Simulation summary

We ran DFT-r2SCAN on monolayer GeSe in the SnS structure (strained by -2% along zigzag and clamped along armchair, atoms relaxed from a polar structure) (remark: not checked against measurements; the polarization's branch is taken from another method) and found that its in-plane 2D polarization is 533 pC/m and its effective charge of a metal atom over its polar displacement is 4.6 e.